Calculated properties

[r2SCAN] Ca₅(PO₄)₃ (space group P6₃/m): daylight through a 10 nm film = 97 %, width of hyperbolic range = 0.79 eV, mean interband ε2 from 800 to 2500 nm = 0.00
[r2SCAN] CuAuSbTe (space group R-3m): daylight through a 10 nm film = 37 %, width of hyperbolic range = 0.00 eV, mean interband ε2 from 800 to 2500 nm = 46
[r2SCAN] Ba₂TaOS₃ (space group Immm): daylight through a 10 nm film = 85 %, width of hyperbolic range = 1.14 eV, mean interband ε2 from 800 to 2500 nm = 0.34
[r2SCAN+rVV10] KSn₂I₆ (space group C2/m): daylight through a 10 nm film = 90 %, width of hyperbolic range = 1.37 eV, mean interband ε2 from 800 to 2500 nm = 0.24
[r2SCAN+rVV10] C20H20AsF6O4S8 (space group P-1): daylight through a 10 nm film = 95 %, width of hyperbolic range = 0.40 eV, mean interband ε2 from 800 to 2500 nm = 0.80
[r2SCAN] AuTa2S4 (space group Imm2): daylight through a 10 nm film = 57 %, width of hyperbolic range = 0.05 eV, mean interband ε2 from 800 to 2500 nm = 0.15
[r2SCAN] YScS₂ (space group R-3m): daylight through a 10 nm film = 77 %, width of hyperbolic range = 0.00 eV, mean interband ε2 from 800 to 2500 nm = 4.0
[r2SCAN] YHf₂N₃ (space group Immm): daylight through a 10 nm film = 81 %, width of hyperbolic range = 0.00 eV, mean interband ε2 from 800 to 2500 nm = 8.9
[r2SCAN] Ru₄GaAl₃ (space group Pmmm): daylight through a 10 nm film = 64 %, width of hyperbolic range = 0.00 eV, mean interband ε2 from 800 to 2500 nm = 7.8
[r2SCAN+rVV10] CuNiTe2 (space group P-4m2): daylight through a 10 nm film = 57 %, width of hyperbolic range = 0.00 eV, mean interband ε2 from 800 to 2500 nm = 23
[r2SCAN] Sr₂MgAg₂Zn (space group Ibam): daylight through a 10 nm film = 36 %, width of hyperbolic range = 0.00 eV, mean interband ε2 from 800 to 2500 nm = 30
[r2SCAN] Rb₂AgCl₂F₂ (space group I4/mmm): daylight through a 10 nm film = 86 %, width of hyperbolic range = 0.33 eV, mean interband ε2 from 800 to 2500 nm = 1.6
[r2SCAN] SrCa6Ag2 (space group C2/m): daylight through a 10 nm film = 61 %, width of hyperbolic range = 0.00 eV, mean interband ε2 from 800 to 2500 nm = 27
[r2SCAN] Ba₃PtAu (space group C2/m): daylight through a 10 nm film = 59 %, width of hyperbolic range = 0.00 eV, mean interband ε2 from 800 to 2500 nm = 26
[r2SCAN] CeHf₃N₄ (space group R-3m): daylight through a 10 nm film = 46 %, width of hyperbolic range = 0.00 eV, mean interband ε2 from 800 to 2500 nm = 32
[r2SCAN+rVV10] BaSnAsO (space group P6₃mc): daylight through a 10 nm film = 48 %, width of hyperbolic range = 0.94 eV, mean interband ε2 from 800 to 2500 nm = 0.00
[r2SCAN] CaSc₃S₄ (space group Cmmm): daylight through a 10 nm film = 86 %, width of hyperbolic range = 0.00 eV, mean interband ε2 from 800 to 2500 nm = 7.5
[r2SCAN] MgHf2N3 (space group Pnma): daylight through a 10 nm film = 83 %, width of hyperbolic range = 0.00 eV, mean interband ε2 from 800 to 2500 nm = 7.5
[r2SCAN] Ca₃YS₄ (space group Cmmm): daylight through a 10 nm film = 94 %, width of hyperbolic range = 0.00 eV, mean interband ε2 from 800 to 2500 nm = 0.59
[r2SCAN] Y₂ScHf₃N₆ (space group C2/m): daylight through a 10 nm film = 89 %, width of hyperbolic range = 0.00 eV, mean interband ε2 from 800 to 2500 nm = 4.5
[r2SCAN] SrZnAl (space group Cmce): daylight through a 10 nm film = 61 %, width of hyperbolic range = 0.00 eV, mean interband ε2 from 800 to 2500 nm = 36
[r2SCAN] Y2AgO4 (space group I4/mmm): daylight through a 10 nm film = 97 %, width of hyperbolic range = 1.65 eV, mean interband ε2 from 800 to 2500 nm = 0.01
[r2SCAN] LaZnSn (space group P-6m2): daylight through a 10 nm film = 31 %, width of hyperbolic range = 0.00 eV, mean interband ε2 from 800 to 2500 nm = 13
[r2SCAN] PbAlTeO₆ (space group P-31c): daylight through a 10 nm film = 81 %, width of hyperbolic range = 0.20 eV, mean interband ε2 from 800 to 2500 nm = 0.00
[r2SCAN+rVV10] CaAgSb₂ (space group P4/nmm): daylight through a 10 nm film = 67 %, width of hyperbolic range = 0.00 eV, mean interband ε2 from 800 to 2500 nm = 37
[r2SCAN] Sr₃Pd₂Zn₂P₄ (space group P-3m1): daylight through a 10 nm film = 54 %, width of hyperbolic range = 0.47 eV, mean interband ε2 from 800 to 2500 nm = 4.8
[r2SCAN] strontium (Sr) (space group R-3m): daylight through a 10 nm film = 51 %, width of hyperbolic range = 0.00 eV, mean interband ε2 from 800 to 2500 nm = 24
[r2SCAN+rVV10] Y₆Bi₂As₃Te (space group C2/m): daylight through a 10 nm film = 41 %, width of hyperbolic range = 0.00 eV, mean interband ε2 from 800 to 2500 nm = 3.9
[r2SCAN] Ca₆Pt₂Au (space group Immm): daylight through a 10 nm film = 38 %, width of hyperbolic range = 0.00 eV, mean interband ε2 from 800 to 2500 nm = 24
[r2SCAN+rVV10] K₆InS₄ (space group P6₃mc): daylight through a 10 nm film = 94 %, width of hyperbolic range = 0.14 eV, mean interband ε2 from 800 to 2500 nm = 4.4
[r2SCAN+rVV10] Ag2SeBr5 (space group Cmcm): daylight through a 10 nm film = 64 %, width of hyperbolic range = 1.57 eV, mean interband ε2 from 800 to 2500 nm = 0.18
[r2SCAN+rVV10] La₂PSe (space group Pmmn): daylight through a 10 nm film = 71 %, width of hyperbolic range = 0.00 eV, mean interband ε2 from 800 to 2500 nm = 3.5